{"compound": "GaN(000-1) contacted by NbCr2", "method": "r2SCAN", "interface energy [J m⁻²]": 1.45}
{"compound": "N-terminated diamond(110) contacted by VRh", "method": "r2SCAN", "interface energy [J m⁻²]": 4.31}